## Na2SO4 (Pnma)
r²SCAN results
E_form: -1.96 eV per atom
lab value: Na2SO4 (Fddd): formation enthalpy = -1387.1 kJ/mol (298.15 K)

## Sr12MgAg5 (Immm)
r²SCAN results
E_form: -0.15 eV per atom

## Ti6FeTe2 (P-62m, #189)
r²SCAN results
E_form: -0.39 eV per atom

## Tl3Mn2GeCl9 (P-3m1)
r²SCAN+U+rVV10 results
E_form: -1.29 eV per atom

## Ca3PuO6 (R-3, #148)
r²SCAN+U results
E_form: -3.16 eV per atom

## PrDyYb2S6 (P21/m, #11)
r²SCAN+rVV10 results
E_form: -2.26 eV per atom

## CuMn3O8 (R-3m)
r²SCAN+U+rVV10 results
E_form: -1.34 eV per atom

## Zr3Fe2In3 (P-62m)
r²SCAN results
E_form: -0.25 eV per atom

## RbTlV2O6 (C2/c, #15)
r²SCAN results
E_form: -2.31 eV per atom

## V5WRu4 (P4/mmm, #123)
r²SCAN results
E_form: -0.28 eV per atom

## Pd5AgAu4 (P4/mmm, #123)
r²SCAN results
E_form: -0.09 eV per atom

## ThNb3O9 (P21/m)
r²SCAN results
E_form: -3.14 eV per atom

## LaYRh4In2 (P-6m2, #187)
r²SCAN results
E_form: -0.67 eV per atom

## Sr4LaO(BO3)3 (Cm, #8)
r²SCAN results
E_form: -3.17 eV per atom

## (NH4)2Zn2P6O18·8H2O (P-1, #2)
r²SCAN+rVV10 results
E_form: -1.51 eV per atom

## Lu3Tl5 (Cmcm, #63)
r²SCAN results
E_form: -0.25 eV per atom

## BaNiTiS3 (Cmcm, #63)
r²SCAN results
E_form: -1.60 eV per atom

## TaNb2WSe8 (Imm2, #44)
r²SCAN+rVV10 results
E_form: -0.88 eV per atom

## Sm4Si2O7Se3 (I41/amd, #141)
r²SCAN results
E_form: -3.10 eV per atom

## Rb2HfBr5F (I4mm, #107)
r²SCAN+rVV10 results
E_form: -2.15 eV per atom

## Li3CrPu3S8 (R-3m, #166)
r²SCAN results
E_form: -1.69 eV per atom

## Ti2AuC (Cmcm)
r²SCAN results
E_form: -0.77 eV per atom

## Rh2ZnIn (P4/mmm, #123)
r²SCAN results
E_form: -0.50 eV per atom

## VNi2Rh5 (Fmm2, #42)
r²SCAN results
E_form: -0.14 eV per atom

## La6CO5 (C2/m, #12)
r²SCAN results
E_form: -2.63 eV per atom

## Sr3Mg2Cu4 (C2/m)
r²SCAN results
E_form: -0.03 eV per atom

## AgBiSeF2 (Cmcm, #63)
r²SCAN results
E_form: -1.40 eV per atom

## LaSiF7 (P21/m, #11)
r²SCAN results
E_form: -3.90 eV per atom

## C10H18F6N4Si (P21/c, #14)
r²SCAN+rVV10 results
E_form: -0.72 eV per atom

## CoPdPt (Cmcm, #63)
r²SCAN results
E_form: -0.11 eV per atom

## CsTl2CeCl6 (P21/c, #14)
r²SCAN+U results
E_form: -2.01 eV per atom

## Y3SnC (Pm-3m)
r²SCAN results
E_form: -0.78 eV per atom